Simulation summary

- Pb2SiGe3 (space group P3m1): PET-OMat-S (machine-learned potential) (remark: without LO-TO splitting) highest Γ-point phonon frequency 298 cm⁻¹
- B2 TiRu: PBE (remark: doubtful) mean carrier speed at the Fermi energy 6.331 10⁵ m/s
- Ge2 Sn1 (space group No. 156), -2.25% biaxial strain in the (0001) plane: LDA DOS within ~0.4 eV of EF 0.168 states/eV per atom
- C1 N1 Ta2 (space group No. 47): SCAN DOS within ~0.4 eV of EF 0.350 states/eV per atom
- Mo1 Se2, nanosheet: HSE06@PBE E_vac − E_CBM 3.47 eV
- Ge11Sn (space group Cm): PET-OMAD-S (machine-learned potential) modulus of rigidity (Hill average) 35.38 GPa, Young's modulus (Voigt–Reuss–Hill average) 88.62 GPa, Hill-averaged Poisson ratio 0.252, empirically estimated Vickers hardness 5.342 GPa, longitudinal sound speed in the polycrystalline material 4.471 km s⁻¹, polycrystalline shear wave velocity 2.573 km s⁻¹
- MoSSe, sheet: PET-OMat-S (machine-learned potential) formation enthalpy -0.78 eV atom⁻¹
- As1 Co2 (space group No. 129): r2SCAN+rVV10 DOS within ~0.2 eV of EF 0.639 states/eV per atom, spin polarization P close to the Fermi level -45.44 %, maximum site-projected spin moment 1.541 μB